Calculated properties

r²SCAN+U gives Gd₂TiO₅(210) (Pnma) a ΔE_ads(NH₃) at a metal/metalloid cation site of -1.07 eV.

r²SCAN+rVV10 predicts that Ba2SiTe2S2 (P21/m) has a net magnetization of 0.00 Bohr magnetons per atom.

HSEsol predicts that CsK15Bi8Cl40 (P1) has a net magnetization of 0.00 Bohr magnetons per atom.

r2SCAN meta-GGA predicts that KGaGe(10-13) (P6₃/mmc) has a surface energy per unit area of 0.65 J m-2.

r2SCAN meta-GGA gives MgZrN2 (P63/mmc) a cell volume per atom of 11.3 A^3/atom.

r²SCAN+rVV10 gives ordered Ba₁.₅Sr₀.₅ZnWO₆ (R3m) a ΔE_f of -2.77 eV/atom.

Experimentally, BaCdBi2 (I4/mmm) has a density of 8.27 g/cm³ (SrZnBi2 type, single crystal, X-ray density, X-ray diffraction). r²SCAN+rVV10 gives BaCdBi₂ (I4/mmm) a calculated density of 8.27 g/cc, a formation energy with respect to competing phases of -16 meV/atom, an atomization energy per atom of 2.82 eV/atom and a density of states at the Fermi level of 0.16 per eV per atom.

r²SCAN0 gives Y8Sc7CrO24 (P-1) a cell volume per atom of 11.9 A^3/atom.